Computed values

According to r2SCAN with HSE06 band edges, a Li dopant on a Zn site (LiZn) in monoclinic Sr9Cu2Zn4O14 [C2/m, No. 12] (Wyckoff 4i, at 0.39 0 0.8 in direct coordinates) (remark: further charges may be stable) has a unpaired electrons (charge 0) of 1 and a unpaired electrons (charge -1) of 0.00.
At the r2SCAN+rVV10 with HSE06 band edges level, a vanadium dopant on a Zn site in spinel Y2ZnSe4 (remark: further charges may be stable) shows a unpaired electrons (charge +1) of 2.
According to r2SCAN with HSE06 band edges, a C dopant on an O site (CO) in orthorhombic barium orthosilicate [Pnma, No. 62] (Wyckoff site 4c, atomic coordinates 0.49, 0.25, 0.58) has a unpaired electrons (charge -2) of 0.00.
At the r2SCAN+rVV10 with HSE06 band edges level, V on Ca's site in SrCa2BiN [P4/mmm] (remark: further charges may be stable) shows a unpaired electrons (charge +2) of 1, a unpaired electrons (charge +1) of 2 and a unpaired electrons (charge 0) of 3.
At the r2SCAN with HSE06 band edges level, a Zn vacancy defect (Va_Zn) in monoclinic Zn4V2O9 [P2_1, No. 4] (on the 2a site, fractional coordinates 0.26, 0.38, 0.74) (remark: further charges may be stable) shows a unpaired electrons (charge +2) of 2, a unpaired electrons (charge 0) of 0.00 and a unpaired electrons (charge -2) of 0.00.
According to r2SCAN with HSE06 band edges, a Mn dopant on a Sc site (MnSc) in orthorhombic scandium sesquisulfide [Fddd, No. 70] (on the 16g position, fractional coordinates 0.12, 0.12, 0.04) has a unpaired electrons (charge +1) of 3, a unpaired electrons (charge 0) of 4 and a unpaired electrons (charge -1) of 5.
At the r2SCAN with HSE06 band edges level, a P vacancy defect (VP) in cubic Ag3Sn2Si3P6 [I-43m, No. 217] shows a unpaired electrons (charge -1) of 0.00, a unpaired electrons (charge -2) of 1 and a unpaired electrons (charge -3) of 0.00.
At the r2SCAN with HSE06 band edges level, a P dopant on a Si site (PSi) in monoclinic Na2BeSiO4 [P2_1/c, No. 14] (remark: further charges may be stable) shows a unpaired electrons (charge +1) of 0.00 and a unpaired electrons (charge 0) of 1.